Calculated properties

WSe2 in P63/mmc, 2H polytype, in shear on (0001) along [1-100], other stresses relaxed
functional: r2SCAN+rVV10
bond distance r_W–Se (bond with the largest elongation, shear strain 5.2%): 2.534 Å
bond distance r_W–Se (bond with the largest elongation, shear strain 6.1%): 2.533 Å
bond distance r_W–Se (bond with the largest elongation, shear strain 7%): 2.533 Å
bond distance r_W–Se (bond with the largest elongation, shear strain 10.5%): 2.531 Å